## Si, Zr at an interstitial site (Zrᵢ), net charge 0, S = 1 spin state, roughly trigonal (C_3v)
DD-PBE0 on HSE06 geometries results
remark: the ground state is unsure; not fully relaxed
total net spin on silicon atoms: 1.51 electrons
total net spin on zirconium atoms: 0.49 electrons